DFT-r2SCAN predicts that Ti<sub>8</sub>PbSi<sub>3</sub>N<sub>4</sub> [R-3m] (remark: doubtful: the cell and its end members may not have kept one structure) has a mixing energy relative to Ti<sub>2</sub>PbN and Ti<sub>2</sub>SiN in the R-3m structure of 36.43 meV per atom.